Computed values

Compound & System & Functional & Remark & Thermodynamic threshold (T = 0 K) [eV] \\
\hline
the gas-phase ion-pair formation e⁻ + TiCl3(SMe) → TiCl2(SMe)⁺ (rearranged) + Cl⁻ + e⁻ & - & r2SCAN-D4//ωB97X-D3(BJ) & not checked against measurements & 8.61 \\
gas-phase dissociative electron attachment e⁻ + CuCl(SMe2) → Cu(SMe2)⁻ (as loosely held pieces) + Cl & - & ωB97M-V//ωB97X-D3(BJ) & not checked against measurements; a ground state's spin is unsure & 4.15 \\
electron ionization of gaseous Mo(CO)(N₂) with neutral loss of Mo(CO) to leave N₂⁺ and 2 free electrons & - & ωB97M-V//ωB97X-D3(BJ) & not checked against measurements; unsure, as CCSD(T) disagrees; a ground state's spin is unsure & 16.62 \\
gas-phase dissociative ionization e⁻ + TeCl(OEt) → TeCl⁺ + OEt + 2 e⁻ & - & r2SCAN-D4//ωB97X-D3(BJ) & not checked against measurements; a structure keeps a stray imaginary mode & 10.84 \\
gas-phase dissociative ionization e⁻ + Ir(MeCp)(C2H4) → Ir(C2H4)⁺ + MeCp + 2 e⁻ & - & r2SCAN-D4//ωB97X-D3(BJ) & not checked against measurements & 11.41 \\
gas-phase electron-impact dissociative ionization e + CF₃COOH → CF₃⁺ + HOCO + 2e & parent molecule: trifluoroacetic acid & B2GP-PLYP-D3(BJ)//ωB97X-D3(BJ) & this method's mean absolute error is over its lab check's limit & 12.82 \\
gas-phase dissociative electron attachment e⁻ + HfCp(OMe)3 → Hf(OMe)3 + Cp⁻ & - & ωB97M-V//ωB97X-D3(BJ) & not checked against measurements & 2.44 \\
electron-induced dipolar dissociation of gaseous PtOF into O⁻ and PtF⁺ & - & ωB97M-V//ωB97X-D3(BJ) & not checked against measurements; unsure, as CCSD(T) disagrees; a ground state's spin is unsure & 12.49 \\
the gas-phase ion-pair formation e⁻ + SnCl3(OCH2CF3) → SnCl3⁻ + OCH2CF3⁺ (rearranged) + e⁻ & - & r2SCAN-D4//ωB97X-D3(BJ) & not checked against measurements & 6.87 \\
gas-phase ionizing electron–MoH₂Cl₄ collision yielding H + MoHCl₄⁺ + 2e with the ion in a rearranged structure & - & PBE0-D3(BJ)//ωB97X-D3(BJ) & not checked against measurements; the neutral has a lower form & 9.54 \\
the gas-phase dissociative ionization e⁻ + LaFCl2 → LaCl2⁺ + F + 2 e⁻ & - & r2SCAN-D4//ωB97X-D3(BJ) & not checked against measurements & 12.66 \\
dissociative electron capture by gaseous ZrCl₃ to give ZrCl₂ + Cl⁻ & - & CCSD(T)//ωB97X-D3(BJ) & not checked against measurements & 1.76 \\
gas-phase dissociative electron attachment e⁻ + Al(nPr)Cl → AlCl⁻ + nPr & - & r2SCAN-D4//ωB97X-D3(BJ) & not checked against measurements & 1.07 \\
electron-induced loss of a singly charged hydrogen cation from gas-phase H₂NCH₂CH₂NH₂ leaving neutral NH₂CH₂CH₂NH and 2 free electrons & parent molecule: ethylenediamine & ωB97M-V//ωB97X-D3(BJ) & - & 17.64 \\
gas-phase dissociative electron attachment e⁻ + InH3(NCMe) → InH2(NCMe) + H⁻ & NCMe: acetonitrile & B2GP-PLYP-D3(BJ)//ωB97X-D3(BJ) & not checked against measurements & 2.56 \\
gas-phase dissociative ionization e⁻ + GeMe(NMe2) → GeMe + NMe2⁺ + 2 e⁻ & - & B2GP-PLYP-D3(BJ)//ωB97X-D3(BJ) & not checked against measurements; a ground state's spin is unsure; the ion is taken intact, though it has a lower isomer & 12.17 \\